Calculated properties

According to ωB97M-V/SMD//B3LYP-D4, the HCl + Si(OH)(SiH3)3 reaction yielding SiCl(OH)(SiH3)2 + SiH4 in water (1 molar in pure water, molecules treated as undissociated, explicit solvent omitted) (remark: checked against only a few measurements) has a G(products) − G(reactants) at 25 °C of -106.4 kJ/mol and an electronic energy change of the reaction of -104.8 kJ/mol.

According to HSE, Y3PbC [Pm-3m, no. 221] (relaxed using the r2SCAN functional) has a ρ₀λ product (constant mean free path approximation) of 21.3 ×10⁻¹⁶ Ω m².

At the r²SCAN-D4//PBE0-D3(BJ) level, the gas-phase reaction AlEt3(thf) → AlEt3 + THF (thf: tetrahydrofuran) (remark: this method missed its lab check) shows a bond dissociation enthalpy (BDE) at 298 K of 97.3 kJ/mol.

At the HSE level, a fluorine–aluminum defect pair (F_O–Al_Si) in alpha-quartz SiO2 [P3_221, no. 154] (charge +1, spin 1/2, about C1 symmetry, nucleus: F with 1 Si at 1.68 Å and 1 Al at 1.81 Å, part of the defect, 2.77 Å from the atom with the most spin) (remark: HSE06, which gave the structure, may spread the hole too far) shows an integrated spin magnetization in the atom's Voronoi volume of -0.002 electrons.

According to optB88-vdW//rev-vdW-DF2, decomposition of adsorbed CCHC(CHC)CHC to adsorbed CCHCCHC and adsorbed CHC on the Co(0001) surface (remark: the same calculation in rev-vdW-DF2 missed its lab check) has a transition-state energy relative to the adsorbed reactant of 1.14 eV.

At the scalar-relativistic LDA level, the helium–oxygen neutral-atom pair in isolation (lowest electronic state found, head-on collision, vs. center-of-mass energy) (remark: not checked against measurements) shows a minimum interatomic separation R_min in a collision at 1 eV of 1.408 angstrom, a minimum interatomic separation R_min in a collision at 3 eV of 0.829 angstrom, a minimum interatomic separation R_min in a collision at 10 eV of 0.660 angstrom, a minimum interatomic separation R_min in a collision at 30 eV of 0.520 angstrom, a minimum interatomic separation R_min in a collision at 100 eV of 0.3687 angstrom and a minimum interatomic separation R_min in a collision at 300 eV of 0.2396 angstrom.

According to ωB97X-D3(BJ), the transition state of the gas-phase silylation NbF5 + SiH4 → Nb(SiH3)F4 + HF (singlet path) has a bond-breaking Nb···F distance of 2.22 angstrom, a Mayer bond order of the scissile niobium–fluorine bond of 0.38, a bond-breaking H···Si distance of 1.94 angstrom, a Mayer bond order of the scissile hydrogen–silicon bond of 0.26, a distance between the Nb and Si atoms of the bond being made of 2.67 angstrom and a Mayer bond order of the developing niobium–silicon bond of 0.79.

At the r²SCAN+rVV10 level, layered hexagonal AlN with buckling suppressed by constraint (+2% biaxial strain relative to the wurtzite phase's (0001) plane) shows a V/N_cation of 18.62 Å³, a c/a of 1.356 and a half the trace of the in-plane stress tensor (tensile positive) of -21.2 GPa.

At the PBE0-D3(BJ)//ωB97X-D3(BJ) level, the product complex (PC) of CH3C(O)OH(g) + Si(OCH3)(OSiH3)3(g) → Si(OH)(OSiH3)3(g) + CH3OC(CH3)O(g) (singlet; second reactant: a molecular model of a methoxy group; surface modeled: silica) (remark: not checked against measurements) shows an enthalpy minus the summed enthalpies of the isolated reactants, all at 298 K of -47.6 kJ/mol.

According to r²SCAN+rVV10, Ca and Si co-doped wurtzite AlN (8.33% and 8.33% of cation sites, respectively) ((0001) film, -3% biaxial strain, one Al40Ca4Si4N48 SQS, single-domain) (remark: this method missed its lab check) has a d33,f along the film normal of 2.34 pm/V.

At the ωB97M-V//r²SCAN+rVV10 level, the reaction MgH2* → Mg vacancy + MgH2(g) at a top Mg atom (originally bonded to 5 Cl) on (10-14) facet of MgCl2 (A = 1.56 nm² per surface cell) (remark: not checked against measurements) shows an E_des(etch product) of 2.62 eV.

At the PBE0-D3(BJ) level, the gas-phase reaction ZnCpMe → ZnCp + Me (remark: the same calculation in ωB97M-V missed its lab check) shows a bond dissociation enthalpy (BDE) at 298 K of 292.8 kJ/mol and a ΔrS(298 K, 1 bar) of 153 J/(mol K).